Computed values

GaN, boron–indium complex (BGa–InGa), charge state +1, C1 symmetry / DFT (r2SCAN) / ⟨d(B–N)⟩ over 3 N neighbors of the defect B 1.523 Å / net μ_spin 1 μ_B
AlN, boron–zirconium complex (BAl–ZrAl), charge state +1, C1 symmetry / PBEsol at r2SCAN's lattice (remark: the structure may be metastable in r2SCAN; the defect has a further local mode, which wasn't calculated) / ⟨d(B–N)⟩ over 3 N neighbors of the defect B 1.646 Å